Computed values

Formula  Space group  Case  Functional  Remark  Result
the gas-phase dissociation TiO(OH) → Ti(OH) + O  -  -  r2SCAN-D4//ωB97X-D3(BJ)  not checked against measurements; a ground state's spin is unsure  bond cleavage energy at 0 K 7.05 eV
gas-phase dissociative ionization e⁻ + CuCl(py) → Cu(py)⁺ + Cl + 2 e⁻  -  py: pyridine  ωB97M-V//ωB97X-D3(BJ)  not checked against measurements  thermochemical onset at 0 K 10.38 eV
bare Mo(110)  -  O atom (bonded to C, and to 2 Mo of the surface; one of 2 alike) of intact adsorbed Mo(CO)6, coverage 0.89 per nm²  RPBE ΔSCF on r2SCAN+rVV10 geometries  its lab check passed, but had no case like this; partly dissociated, with a bond stretched by over 18%  binding energy Eb of the oxygen 1s level with respect to the Fermi energy after calibration to one experimental line 531.20 eV
amorphous In-Ga-Zn-O (In:Ga:Zn = 4:2:3)  -  In atom (bonded to 5 O; 3.87 Å from the defect) at an O vacancy holding one H (charge +1; as H on metal; the missing O was bonded to 2 In and 2 Zn; nearest metals Zn at 1.8 Å, Zn at 1.9 Å, In at 2.0 Å, In at 2.6 Å and In at 3.7 Å)  HSE06 on r2SCAN geometries  such values missed their lab check, which had only other elements; a learned potential made the glass  ¹¹⁵In quadrupolar coupling constant C_Q 226 MHz
monoclinic IGZO (InGaZnO₄)  P2/m, no. 10  vacancy on the In sublattice, with its cations ordered, in its lowest form at each charge  DFT (r2SCAN)  not checked against measurements  defect relaxation volume in charge state -3 at EF = E_VBM -0.2 Å³; relaxation volume in charge state -3 with the Fermi level at the conduction band minimum -9.7 Å³; strain derivative of the defect formation energy, dE_f/dε, for biaxial tension in the (001) plane, q = -3, EF at the VBM -59 meV/%; formation energy change per unit tensile strain under [100] uniaxial stress, q = -3, EF at the valence band maximum -2 meV/%
the gas-phase reaction Hf(CH3)2Cp2 + Si(OH)(OSiH3)3 → Hf(OSi(OSiH3)3)(CH3)2Cp + CpH  -  second reactant: a molecular model of a lone silanol; surface modeled: silica  ωB97M-V//ωB97X-D3(BJ)  not checked against measurements; part of the path wasn't followed, so the barrier may be higher  298 K activation enthalpy for the singlet channel measured from the separated-reactant asymptote 53.3 kJ/mol
sinoite (disilicon dinitride oxide)  -  Cu interstitial defect  r2SCAN with HSE06 band edges  a lower state may be missing; the carriers may be the host's own  zero-phonon line energy E_ZPL for capture of a hole by the defect with charge -1 4.43 eV; Franck–Condon shift for hole capture at charge -1 1.68 eV; ⟨ħω⟩ (h⁺ capture, initial q = -1) 58 meV; classical barrier for nonradiative hole capture in charge state -1 1.12 eV; FWHM at 300 K of the luminescence from hole capture by a centre of charge -1 0.82 eV
interstitial H in a stack of amorphous Ta₂O₅ sandwiched between TiN(001) electrodes  -  1.1 Å from the electrode's outer plane at interface 1, 8.6×10¹³ per cm²  DFT (r2SCAN)  one site in one model  defect-to-electrode electron transfer (Bader charge analysis) 0.33; nearest-neighbour distance of the H atom (H–N) 1.02 Å; Bader partial charge of H 0.41 e